Computed values

With RPBE//rev-vdW-DF2, we obtain for the reaction Nb(N(CH3)2)4* → Nb(N(CH3)2)3* + N(CH3)2* on Si-terminated NbSi2(10-12) an energy barrier for the surface reaction from the adsorbed initial state of 0.43 eV.